{"formula": "In8Ge7O24(CO4)", "sg": "P1", "xc": "revTPSS", "net magnetic moment μ [μ_B/atom]": 0.0}
{"formula": "SnF2", "sg": "Pbcn", "xc": "DFT-r2SCAN", "net magnetic moment μ [μ_B/atom]": 0.0}
{"formula": "Sr2ThSi4O12", "sg": "P4/nbm", "xc": "DFT-PBEsol", "net magnetic moment μ [μ_B/atom]": 0.0}
{"formula": "In4Al2S9", "sg": "Cmc21", "xc": "r2SCAN+rVV10", "net magnetic moment μ [μ_B/atom]": 0.0}
{"formula": "LiMgPt2Ru3IrO16", "sg": "Imm2", "xc": "DFT-r2SCAN", "net magnetic moment μ [μ_B/atom]": 0.0}
{"formula": "Cs2Li3WAs3Se", "sg": "Pc", "xc": "DFT-r2SCAN", "net magnetic moment μ [μ_B/atom]": 0.0}
{"formula": "Cu2ReCl6", "sg": "C2/c", "xc": "DFT-r2SCAN", "net magnetic moment μ [μ_B/atom]": 0.0}
{"formula": "NiMn2TiO6", "sg": "R-3", "xc": "r2SCAN+U", "net magnetic moment μ [μ_B/atom]": 0.0}
{"formula": "Ca3LaFe8As8", "sg": "P4/mmm", "xc": "DFT-r2SCAN", "net magnetic moment μ [μ_B/atom]": 0.0}
{"formula": "K47Mg8Cd2I63", "sg": "Pmm2", "xc": "r2SCAN+rVV10", "net magnetic moment μ [μ_B/atom]": 0.0}
{"formula": "La2Po2O7", "sg": "Fd-3m", "xc": "DFT-r2SCAN", "net magnetic moment μ [μ_B/atom]": 0.0}
{"formula": "TiNiCuSn", "sg": "F-43m", "xc": "DFT-r2SCAN", "net magnetic moment μ [μ_B/atom]": 0.0}